Simulation summary

formula & space group & case & theory & volume [Å³ per atom] \\
\hline
Ti-Ir-Ni-Zn compound Ti₃Ir₂NiZn₃ & P-62m & - & r2SCAN meta-GGA & 14.4 \\
La3CuSiSe7 & P63 & - & r2SCAN+D3(BJ) & 25.2 \\
AgAl₃As₂Te₂ & P-4m2 & ε_biax = -0.8% in the (100) plane & GGA-PBEsol & 25.9 \\
Mg₆S₅Se & P-3m1 & - & GGA-PBEsol & 17.9 \\